Calculated properties

Calculations on ordered AgI1.5Br0.5 (space group P2_1/m) with rev-vdW-DF2 yield a volumetric mass density of 5.69 g/cm^3 and a ΔE vs. competing phases of 13 meV atom⁻¹.

Calculations on NaCl-type calcium selenide with r2SCAN yield a volumetric mass density of 3.78 g/cm^3, a ΔE vs. competing phases of -388 meV atom⁻¹ and a cohesive energy of 4.63 eV atom⁻¹. Experiment gives CaSe (Fm-3m) a density of 3.8 g/cm³ and a cohesive energy of 776 kJ/mol, or 4.02 eV per atom (heats of formation).

With r2SCAN, we obtain for CaCrLaO6Ti (space group Pc) a volumetric mass density of 5.42 g/cm^3, a ΔE vs. competing phases of 1 meV atom⁻¹ and a cohesive energy of 6.44 eV atom⁻¹.

With r2SCAN, we obtain for Ba2CaFO5Sb (space group I4mm) a volumetric mass density of 5.78 g/cm^3, a ΔE vs. competing phases of 13 meV atom⁻¹ and a cohesive energy of 5.26 eV atom⁻¹.

Calculations on BLaPt3Rh (space group P6/mmm) with r2SCAN yield a volumetric mass density of 14.06 g/cm^3, a ΔE vs. competing phases of 107 meV atom⁻¹, a cohesive energy of 6.18 eV atom⁻¹ and a DOS at the Fermi level of 0.74 per eV per atom.

With r²SCAN+rVV10, we obtain for Cu2Se3Si (space group Cc) a volumetric mass density of 5.32 g/cm^3, a ΔE vs. competing phases of 17 meV atom⁻¹ and a cohesive energy of 3.88 eV atom⁻¹. Experimentally, Cu2Se3Si (Cc) has a density of 5.15 g/cm³ (β, monoclinic).

Calculations on Cu2Pu3Si3 (space group Cmcm) with r2SCAN yield a volumetric mass density of 10.29 g/cm^3, a ΔE vs. competing phases of 23 meV atom⁻¹, a cohesive energy of 4.46 eV atom⁻¹ and a DOS at the Fermi level of 0.76 per eV per atom.

With r2SCAN, we obtain for B4Ba5O14Te (space group P4/mnc) a volumetric mass density of 5.22 g/cm^3, a ΔE vs. competing phases of -12 meV atom⁻¹ and a cohesive energy of 5.95 eV atom⁻¹.

Calculations on calcium telluride (space group Pm-3m) with r2SCAN yield a volumetric mass density of 4.63 g/cm^3, a ΔE vs. competing phases of 361 meV atom⁻¹ and a cohesive energy of 3.74 eV atom⁻¹. Measurements on CaTe (B1, Fm-3m) find a density of 4.33 g/cm³. Measurements on CaTe (Fm-3m) find a cohesive energy of 662 kJ/mol (heats of formation).

With r2SCAN, we obtain for Ag3As2Sr (space group C2/m) a volumetric mass density of 7.22 g/cm^3, a ΔE vs. competing phases of 29 meV atom⁻¹, a cohesive energy of 3.13 eV atom⁻¹ and a DOS at the Fermi level of 0.22 per eV per atom.

Calculations on rock-salt ThC (space group Fm-3m) with PBEsol yield a volumetric mass density of 10.92 g/cm^3, a ΔE vs. competing phases of 29 meV atom⁻¹ and a DOS at the Fermi level of 0.55 per eV per atom. Experimentally, it has a density of 10.65 g/cm³ (given as specific gravity).

Calculations on Sr2CaO3 (space group Fddd) with r2SCAN yield a volumetric mass density of 4.55 g/cm^3, a ΔE vs. competing phases of 26 meV atom⁻¹ and a cohesive energy of 5.40 eV atom⁻¹.

Calculations on HoPt5Si (space group P4/mmm) with r2SCAN yield a volumetric mass density of 16.98 g/cm^3, a ΔE vs. competing phases of -24 meV atom⁻¹ and a DOS at the Fermi level of 0.23 per eV per atom.

With r2SCAN, we obtain for CaFe4Mg (space group F-43m) a volumetric mass density of 4.99 g/cm^3, a ΔE vs. competing phases of 287 meV atom⁻¹, a cohesive energy of 3.49 eV atom⁻¹ and a DOS at the Fermi level of 0.78 per eV per atom.

Calculations on CdInSbTe (space group Pmn2_1) with r²SCAN+rVV10 yield a volumetric mass density of 5.71 g/cm^3, a ΔE vs. competing phases of 15 meV atom⁻¹ and a cohesive energy of 2.66 eV atom⁻¹.

With r2SCAN, we obtain for Cs2B12I12 (space group R-3) a volumetric mass density of 3.80 g/cm^3, a ΔE vs. competing phases of -167 meV atom⁻¹ and a cohesive energy of 4.00 eV atom⁻¹.